Calculated properties

Ge₂Sb₂SeTe₄ (Cm, #8), (010) surface plane, 8.9 Å thin film / PET-OMat-S (machine-learned potential) / surface energy per unit area: 0.14 J m⁻²
MgNi₄P₂ (R3̄m, #166), (112̄0) surface plane, 7.5 Å thin film / DFT-HSE06 (remark: doubtful: it includes the strain energy of another functional's geometry) / surface energy per unit area: 1.48 J m⁻²
NaPoSe₂ (I4₁/amd, #141), (101) surface plane, 16.0 Å thin film / DFT-r2SCAN / surface energy per unit area: 0.22 J m⁻²
Ta₃Pt₄ (I4/mmm, #139), (110) surface plane, 9.5 Å thin film / PET-OMAD-S (machine-learned potential) / surface energy per unit area: 2.04 J m⁻²